Computed values

* clean AlN(10-10) slab, surface Al atom (bonded to 3 N, and to N of the adsorbate; level with the adsorbate-free surface's top heavy atom; Al-N 1.85 to 1.97 Å, Al-adsorbate N 1.95 Å) beside reacted Ta(NMe2)5 (split into C8H24N4Ta (on Al and N) and C2H6N (on Al)), surface coverage 0.59 nm⁻²: HSE06 ΔSCF on r2SCAN+rVV10 geometries (remark: its lab check passed, but had no case like this; other products may be lower) Al 2p3/2 core-level shift with respect to the substrate line 1.11 eV